PBE gives gamma-nickel a net moment of 0.64 μB per atom. As measured, it has a saturation moment per atom of 0.6 μB (bulk).

revPBE gives CaCo₂P₂ [#139] a net moment of 0.24 μB per atom.